With PBEsol, we obtain for monoclinic Sn2Cu2Eu in C2/m, monoclinic an average distance from the Eu site to its 16 nearest neighbors of 3.439 Å.